DFT results

formula	space group	system	theory	remark	result
silver monofluoride	P6_3/mmc	(10-10)-oriented surface, 7.9 Å thick layer	HSE12	doubtful: it includes the strain energy of another functional's geometry	γ_surf 0.30 J m⁻²
YPtSn	P31m	Ta dopant on an Y site, 1 out of 9	HSE06	-	substitution energy 2.72 eV
Ti3VFe4	P4/mmm	-	PBEsol	-	electronic DOS in a window of about ±0.4 eV centered on the Fermi energy 0.838 states/eV per atom; degree of spin polarisation around E_F 22.30 %; maximum site-projected spin moment 0.452 μ_B
TiCu2Al	Fm-3m	Li dopant on an Al site, 1 out of 8	HSE06	-	substitution energy 1.18 eV
Mg4Ag5AuInHg	P2/m	-	PBEsol	-	B_0 83 GPa
NaRuBi2O6	R3	neutral Bi-site vacancy (site 1 of 2), supercell size: 30 atoms	rev-vdW-DF2	-	electronic DOS in a window of about ±0.4 eV centered on the Fermi energy 0.495 states/eV per atom
NbFe2Te3	P2_1/m	2D form, 1-layer slab	PBEsol+DMFT	-	largest long-lived d-shell local moment in the paramagnetic state 2.360 μ_B; largest unscreened (instantaneous) d-shell local moment 2.625 μ_B
RuCo8	I4/mmm	-	TM	-	electronic DOS in a window of about ±0.4 eV centered on the Fermi energy 1.163 states/eV per atom; degree of spin polarisation around E_F -41.24 %; maximum site-projected spin moment 1.710 μ_B